Simulation summary

1. Li2PbGeSe4 in Cm: r2SCAN + SOC energy separation of the spin-split valence bands 4 meV, α (VB spin splitting) 0.13 eV Å, SOC-induced conduction-band spin splitting 890 meV
2. Fe4NiGe2 in R-3m: DFT-r2SCAN net magnetic moment μ 1.47 Bohr magnetons per atom
3. pyrochlore ytterbium ruthenate: DFT-r2SCAN DOS at the Fermi level 0.86 per eV per atom
4. CaHgBr2 in R-3m: r2SCAN+rVV10 per-atom electron population of the occupied Hg(5d) states 10, occupied Hg 5d band center relative to the valence band maximum -4.14 eV, per-atom electron population of the occupied Br(4p) states 5.7, occupied Br 4p band center relative to the valence band maximum -2.82 eV
5. BaNi2Ge2 in I4/mmm: DFT-r2SCAN Ni NQCC (absolute value) 3.24 MHz, highest pure quadrupole resonance frequency of nickel 1.62 MHz, Ge-site V_zz 7.87 ×10²¹ V/m², EFG asymmetry (Ge) 0.00, Ge NQCC (absolute value) 37.3 MHz, highest pure quadrupole resonance frequency of germanium 6.22 MHz
6. Y2NiRh2Si3 in Amm2: DFT-r2SCAN per-atom electron population of the occupied Y(4d) states 2.1, band center ε_4d − E_F of occupied Y states -2.63 eV, per-atom electron population of the occupied Ni(3d) states 8.9, band center ε_3d − E_F of occupied Ni states -2.00 eV, per-atom electron population of the occupied Rh(4d) states 8.4, band center ε_4d − E_F of occupied Rh states -3.31 eV
7. V6CrSn in Pm-3: DFT-r2SCAN volume-normalized absorption cross section of a small nanosphere in water (400–700 nm) 11 μm²/μm³, volume-normalized absorption cross section of a small nanosphere in water (700–1350 nm) 3.3 μm²/μm³
8. IrTe7Cl7 in P-1: r2SCAN+rVV10 energy above the convex hull 0.0 meV per atom, atomisation energy per atom 2.87 eV/atom, density ρ 5.18 g cm⁻³, energy of formation including the spin-orbit interaction -0.569 eV/atom
9. ScB2C in Pbam: DFT-r2SCAN Im ε_inter at ħω = 3 eV 7.5, Im ε_inter at ħω = 5 eV 7.4
10. GaUBr5 in C2/c: r2SCAN+U avg. Bader charge (Ga) 0.74 e, avg. Bader charge (U) 2.25 e, avg. Bader charge (Br) -0.60 e
11. Ba3La3MgTe8 in R-3m: r2SCAN+rVV10 ħω_p 1.94 eV, rms band velocity at the Fermi level 4.47 ×10⁵ m/s, ρ_0λ product 58.7 ×10⁻¹⁶ Ω m², minimum plasma frequency 1.93 eV, maximum plasma frequency 1.94 eV, ρλ product along the best axis 57.7 ×10⁻¹⁶ Ω m²
12. Ga2Si2O7 in P21/c: DFT-r2SCAN C46 4.7 GPa
13. YAg3Al2 in Cmcm: DFT-r2SCAN ħω_p 4.17 eV, rms band velocity at the Fermi level 5.10 ×10⁵ m/s, ρ_0λ product 16.4 ×10⁻¹⁶ Ω m², minimum plasma frequency 3.90 eV, maximum plasma frequency 4.34 eV, ρλ product along the best axis 15.2 ×10⁻¹⁶ Ω m²
14. YHg3 in P63/mmc: DFT-r2SCAN G-modulus 14.6 GPa, Young's modulus E 41.1 GPa, transverse contraction ratio 0.40, density ρ 12.3 g cm⁻³, inverse volume compressibility 69.9 GPa, universal anisotropy 1.8
15. Sc12Ni6Cu in Im-3: DFT-r2SCAN Ni–Ni nearest-neighbor distance 2.35 angstrom, Sc–Ni nearest-neighbor distance 2.45 angstrom, Sc–Cu nearest-neighbor distance 3.11 angstrom
16. LaMnZn11 in C2/m: DFT-r2SCAN Mn–Zn nearest-neighbor distance 2.56 angstrom, Zn–Zn nearest-neighbor distance 2.56 angstrom, La–Zn nearest-neighbor distance 3.20 angstrom
17. SrLaMnFeO6 in Pmma: r2SCAN+U cell volume per atom 11.6 A^3/atom
18. NaGe3P3 in Pmc21: DFT-r2SCAN avg. Bader charge (Na) 0.85 e, avg. Bader charge (Ge) 0.47 e, avg. Bader charge (P) -0.76 e
19. C18H14CuN8 in P-1: r2SCAN+rVV10 net magnetic moment μ 0.02 Bohr magnetons per atom
20. CsOsNbO6 in Imma: DFT-r2SCAN net magnetic moment μ 0.22 Bohr magnetons per atom
21. NiInGaF6 in P312: r2SCAN+U N_v at 300 K 5.4e+19 cm⁻³, energy offset ΔE to the next same-spin valence band 1.79 eV, separation of the valence-band edges of the two spin channels 0.09 eV
22. YScMn2Si2 in P4mm: DFT-r2SCAN Y-site V_zz -0.70 ×10²¹ V/m², EFG asymmetry (Y) 0.00, Sc-site V_zz 0.08 ×10²¹ V/m², EFG asymmetry (Sc) 0.00, Sc NQCC (absolute value) 0.409 MHz, highest pure quadrupole resonance frequency of scandium 0.088 MHz
23. AcNiTcO6 in P312: r2SCAN+U Curie temperature T_C 2.2 K, mean-field ordering temperature 3.3 K, Curie-Weiss temperature θ_CW 3.3 K, spin-wave bandwidth 1.5 meV, quadratic spin-wave dispersion coefficient 2.6 meV Å², magnetic exchange stiffness (A_ex) 0.02 pJ/m
24. LuNiAl4 in Cmcm: DFT-r2SCAN Im ε_inter at ħω = 3 eV 19, Im ε_inter at ħω = 5 eV 7.7